HSE06@PBE gives the (110) face of zinc-blende cadmium sulphide (F$\bar{4}$3m) (12.6 Å film) an ionisation energy of 6.7 eV. Measurements on CdS (phase not stated) find an ionisation energy of 6.7 eV (single crystal, (110) face, 1x1 surface).

HSE06@PBE predicts that the (100) face of tetragonal Cd$_{2}$ZnSSe$_{2}$ (I$\bar{4}$m2) (10.5 Å film) has an ionisation energy of 6.3 eV.

GGA-PBE gives the (11$\bar{2}$0) face of trigonal magnesium zinc oxide MgZnO$_{2}$ (P3m1) (9.9 Å film) an ionisation energy of 5.8 eV.

GGA-PBEsol predicts that the (001) face of cristobalite-type germania (P4$_{1}$2$_{1}$2) (7.3 Å film) has an ionisation energy of 8.1 eV.

LDA gives the (110) face of tetragonal GeSe$_{2}$ (germanium diselenide) (I$\bar{4}$2d) (10.7 Å film) an ionisation energy of 6.2 eV.

HSE06@PBE predicts that the (11$\bar{2}$0) face of CuPt-type InAlP$_{2}$ (8.1 Å film) has an ionisation energy of 5.9 eV.

r²SCAN gives the (11$\bar{2}$0) face of delafossite LaCuO$_{2}$ (R$\bar{3}$m) (5.8 Å film) an ionisation energy of 3.3 eV.

r2SCAN+rVV10 predicts that the (11$\bar{2}$0) face of rhombohedral indium gallium aluminum arsenide In$_{2}$GaAl$_{2}$As$_{5}$ (R3m) (6.2 Å film) has an ionisation energy of 5.4 eV.

HSEsol predicts that a (001) film of InI (indium(I) iodide) (about 12 Å thick, with Au for the outermost In) has an ionisation energy of 6.0 eV.

HSE gives a sheet of GeSSe (under -1% of biaxial strain in its plane) (remark: doubtful) an ionisation energy of 6.1 eV.

LAK predicts that the (010) surface of Ga3Al3As3Bi2Sb (Cm) (6.4 Å film) has an ionisation energy of 4.9 eV.

HSE06@PBE predicts that the (010) surface of GaAlS3 (C2/m) (3.6 Å film) has an ionisation energy of 6.4 eV.